Computed values

r²SCAN predicts that LiNpMo₂O₈ in C2, #5 has a nearest neighbours (Mo–O) of 1.77 Å, a nearest neighbours (Li–O) of 2.05 Å and a nearest neighbours (Np–O) of 2.41 Å.
r²SCAN gives YCoB₄ in Pbam, #55 a nearest neighbours (B–B) of 1.69 Å, a nearest neighbours (Co–B) of 2.20 Å and a nearest neighbours (Y–B) of 2.58 Å.